DFT results

formula; space group; method; remark; result
MnZn2MgO4; P3m1, trigonal; r²SCAN+U+rVV10; -; "site magnetic moment (max.) 3.96 Bohr magnetons; μ_0M_s 0.00 T; ferromagnetic stabilization energy relative to the lowest competing magnetic order -132 meV per magnetic atom"
Fe2NaO4; P21/m, monoclinic; DFT-r2SCAN; -; "crystallographic density Dx 3.98 g/cm3; energy relative to competing phases 71 meV atom⁻¹; cohesive energy 4.69 eV per atom; D(EF) 0.07 per eV per atom"
Mn2O4H; Pmc21, orthorhombic; r²SCAN+U; -; calculated lowest direct bandgap 1.96 eV
Co2B2O5; C2, monoclinic; r²SCAN+U; -; calculated E_gap 3.3 eV
MgP2N4; Pc, monoclinic; DFT-r2SCAN; -; atomic volume 11 Å3/atom
ordered NTe0.5S1.5; Pnma, orthorhombic; r²SCAN+D4; -; atomic volume 23 Å3/atom
Co4Pr2Ra6O15; Cc, monoclinic; DFT-r2SCAN; 4f levels left out; calculated E_gap 0.8 eV
Cu2BaO4; Fmmm, orthorhombic; DFT-r2SCAN; -; net spin moment 0.0 μB per atom
HgCsI3; P4332, cubic; DFT-PBE; -; atomic volume 105 Å3/atom
FeK3O4; Fmm2, orthorhombic; DFT-r2SCAN; the crystal is unstable; decomposition energy per O2 released 2.09 eV per molecule
BiSnRb; P63mc, hexagonal; DFT-HSE06; -; net spin moment 0.0 μB per atom
double perovskite CrFeBi2O6; -; DFT-r2SCAN; -; "crystallographic density Dx 8.46 g/cm3; energy relative to competing phases 24 meV atom⁻¹; cohesive energy 4.62 eV per atom"